DFT results

crystal & symmetry & system & method & remark & result & measured \\
\hline
ZrNiZnSi2 & I-4m2 & - & PBEsol+DMFT & - & long-time d-shell moment in the paramagnet (maximum over sites) 0.019 Bohr magnetons; largest instantaneous d-shell magnetic moment 0.942 Bohr magnetons; quasiparticle mass enhancement 1.048 & - \\
C2H6N10O2 & P-1 & - & HSEsol & doubtful & reciprocal of the direction-averaged inverse hole effective mass 3.943 m_e & - \\
RhCo6Pt & P-6m2 & - & r2SCAN meta-GGA & - & volume per atom 12 Å³/atom & - \\
Fe3Pd3Mn2 & Pmmm & +1.6% biaxial strain in the (001) plane & PBEsol+DMFT & not the ground state & long-time d-shell moment in the paramagnet (maximum over sites) 3.875 Bohr magnetons; largest instantaneous d-shell magnetic moment 3.973 Bohr magnetons & - \\
BaIn2 & P6/mmm & - & GGA-PBEsol & - & density 6.315 g cm⁻³; ⟨d_NN⟩ 3.180 angstrom; cell parameter a 5.110 angstrom; ⟨d_NN⟩ (In site, 3-fold coordination) 2.950 angstrom & - \\
MoPd4Ag & Pmmm & +2.4% biaxial strain in the (010) plane, other dimensions held & EAM (force field) & - & strain energy 16.05 meV/atom; average of the two in-plane principal stresses (tension taken as positive) 6.389 GPa & - \\
bcc Ar & Im-3m & at 4 GPa & rVV10 & - & computed band-gap energy 8.9 eV & Ar (solid) at ambient pressure: band gap = 14.15 eV (20 K, from exciton series limit, vacuum ultraviolet reflectance) \\
BaHSI & P63mc & - & DFT-LDA & - & lowest zone-centre optic mode frequency (negative when imaginary) 30.70 cm-1 & - \\